At the r2SCAN+rVV10 level, Li2SrSnTe4 [#121] shows a formation energy from the elements of -1.00 eV atom⁻¹.
According to r²SCAN, AlIr2O6 [P321] has a formation energy from the elements of -1.53 eV atom⁻¹.
According to r²SCAN, SrCu3Si2 [#63] has a formation energy from the elements of -0.25 eV atom⁻¹.
At the r²SCAN level, Ba4Zr3O10 [#139] shows a formation energy from the elements of -3.52 eV atom⁻¹.
According to r²SCAN, MnHf14ZrO32 [P1] has a formation energy from the elements of -3.66 eV atom⁻¹.
At the r²SCAN level, BaCoSiO4 [#173] shows a formation energy from the elements of -2.62 eV atom⁻¹.
At the r²SCAN level, VNi6Ge [#123] shows a formation energy from the elements of -0.21 eV atom⁻¹.
At the r2SCAN+rVV10 level, Sr2N [#166] shows a formation energy from the elements of -0.72 eV atom⁻¹.
At the r²SCAN level, Y3Fe2Ge7 [#12] shows a formation energy from the elements of -0.48 eV atom⁻¹.
According to rev-vdW-DF2, Cs2SiAs2 [#72] has a formation energy from the elements of -0.51 eV atom⁻¹.
At the r2SCAN+rVV10 level, HgCd3Te4 [P-4m2] shows a formation energy from the elements of -0.42 eV atom⁻¹.
According to r²SCAN, Ta3V3C [#227] has a formation energy from the elements of -0.35 eV atom⁻¹.
According to r²SCAN, TbFe6Ga6 [#71] has a formation energy from the elements of -0.28 eV atom⁻¹.
According to r²SCAN, Ti8N7 [#225] has a formation energy from the elements of -1.86 eV atom⁻¹.
At the r²SCAN level, Gd8Nb7O28(PO4) [#5] shows a formation energy from the elements of -3.37 eV atom⁻¹.
At the r²SCAN level, MnAl2Si [#136] shows a formation energy from the elements of -0.15 eV atom⁻¹.